DFT results

GaAl5SbAs5 in Pm; SevenNet-l3i5 (machine-learned potential); polycrystalline shear modulus in the Voigt-Reuss-Hill approximation 29.06 GPa; Young's modulus (Voigt–Reuss–Hill average) 75.15 GPa; frequency of the highest optical mode at Γ in the computed cell 353.8 cm-1; energy relative to the composition-weighted average of GaAl5Sb6 and GaAl5As6 in their Pm forms 20.41 meV atom⁻¹; Poisson's ratio (Voigt–Reuss–Hill average) 0.293; Vickers hardness (empirical model) 4.388 GPa
(11-20)-oriented CaZn2AsSb surface in #156, 8.5 Å film; DFT (PBEsol); E_vac − E_VBM 4.11 eV
ZrGeO4 in C2/m; DFT (PBEsol); a 12.10 Å; b 3.862 Å; cell length c 7.154 Å; volumetric mass density 4.870 g/cm3; nearest-neighbor distance averaged over all atoms 1.843 Å; conventional unit cell angle β 111.7 deg
HfSSe in #11, Te dopant on a S site, 1 in 8; HSE06@PBE; calculated largest gap near EF 1.361 eV; calculated occupied-unoccupied gap 1.361 eV
nickel monosilicide, (100)-oriented slab, about 8 Å thick, with Ge for the outermost Si; DFT (PBEsol); nearest-neighbor distance averaged over all atoms 2.298 Å; z_max − z_min of the atomic positions 7.060 Å; dNN between a substituted site and the rest of the film 2.387 Å
(110)-oriented CoFe surface in #221, 3.9 Å film; DFT (PBE) (remark: doubtful: it includes the strain energy of another functional's geometry); γ_surf 2.30 J/m²
Janus PtSSe, 2D form, 1 layer; DFT (PBEsol) (remark: doubtful); E_vac − E_VBM 6.34 eV
(100)-oriented CuNbO3 surface in #12, 10.2 Å film; DFT (PBE); nearest-neighbor distance averaged over all atoms 1.876 Å; slab thickness d between the centres of the outermost atoms 9.276 Å; shortest nearest-neighbor distance 1.800 Å
PtCu in P-6m2; DFT (PBE); formation energy from the elements -0.14 eV atom⁻¹
rock-salt rubidium iodide in #225, Se dopant on an I site, 1 in 16; DFT (PBE); total magnetization of the cell 1 Bohr magnetons
(001)-oriented η-AuSn4 surface in #68, 9.7 Å film; DFT (PBEsol); nearest-neighbor distance averaged over all atoms 2.779 Å; slab thickness d between the centres of the outermost atoms 8.667 Å; shortest nearest-neighbor distance 2.731 Å
TaWN2 in #25, O dopant on a N site (next to 4 Ta and 2 W), 12.5% O; r2SCAN meta-GGA; a 2.892 Å; b 2.894 Å; cell length c 5.095 Å; average bond length at the dopant site (6 nearest neighbors) 2.283 Å; relative change in mean atomic volume 1.298 %
ScGa2AlO6 in R3; DFT (PBEsol); volumetric mass density 5.181 g/cm3; nearest-neighbor distance averaged over all atoms 1.922 Å; a 5.021 Å; cell length c 13.54 Å; mean interatomic distance between gallium and its 6 nearest neighbouring atoms 2.013 Å; mean interatomic distance between scandium and its 6 nearest neighbouring atoms 2.113 Å
NbVN2 in #25, neutral N self-interstitial, 32-atom cell, from the pure elements; MACE-MPA-0 (machine-learned potential); E_form 1.67 eV
(010)-oriented ordered Hf0.5Ti0.5Si surface in #26, 10.2 Å film; PW91 (remark: doubtful: it includes the strain energy of another functional's geometry); γ_surf 2.37 J/m²
(110)-oriented ordered Sc0.5In0.5N surface in #123, 9.1 Å film; DFT-LDA (remark: doubtful: the gap is so narrow that the bands may be crossed or inverted); calculated E_gap 0.09 eV
ordered In0.75Ga0.25N in #8; PET-OMat-S (machine-learned potential); V/N 15.0 A^3/atom
Na4Li2MnCl8 in I4/mmm, neutral Na-on-Li antisite, 30-atom cell; DFT (PBE); calculated largest gap near EF 2.399 eV; calculated occupied-unoccupied gap 2.399 eV
InGaSSe in #186, 2D form, 1 layer; DFT-LDA; formation energy from the elements -0.54 eV atom⁻¹
Zn2Sn3O8 in #186, neutral missing Zn atom (4-fold site), 26-atom cell; DFT-LDA; total magnetization of the cell 2 Bohr magnetons; max. atomic spin moment ms 0.514 Bohr magnetons
(100)-oriented SrZrAg2Ga2 surface in #44, 4.3 Å film; DFT (PBE); workfunction 3.33 eV
Hf2SiGe3N8 in #8; SevenNet-l3i5 (machine-learned potential); polycrystalline shear modulus in the Voigt-Reuss-Hill approximation 69.76 GPa; Young's modulus (Voigt–Reuss–Hill average) 187.7 GPa; frequency of the highest optical mode at Γ in the computed cell 833.4 cm-1; energy relative to the composition-weighted average of HfGe2N4 and HfSi2N4 in their R3m forms 2.959 meV atom⁻¹; Poisson's ratio (Voigt–Reuss–Hill average) 0.345; longitudinal wave velocity of the polycrystalline aggregate 6.239 km s⁻¹
(0001)-oriented D019 Mg0.25Cd0.75 surface, 5.1 Å film; DFT (PBE) (remark: doubtful); average DOS within approximately ±0.2 eV of the Fermi level 0.435 states/eV per atom
TaSSe in #160, 2D form, 1 layer; PBE+D3(BJ) (remark: doubtful); workfunction 5.71 eV